{"compound": "GeTe (germanium(II) telluride)", "space_group": "P-43m", "method": "r2SCAN+D4", "E_form [eV atom⁻¹]": 0.0, "lab value": "GeTe (R3m): formation enthalpy -7.8 kcal/mol (298 K)"}
{"compound": "lithium iron fluoride (LiFeF3)", "space_group": "Fddd", "method": "r2SCAN+U", "E_form [eV atom⁻¹]": -2.7}